Computed values

With HSE, we obtain for a Si substitutional on Hf adjacent to a N interstitial in m-HfO₂ (charge +2, spin 1/2, about C1 symmetry, nucleus: O with 1 Si at 1.64 Å and 2 Hf at 2.08 to 2.15 Å, 2.68 Å from the atom with the most spin) a p-orbital spin population in the atom's PAW sphere of 0.010 electrons.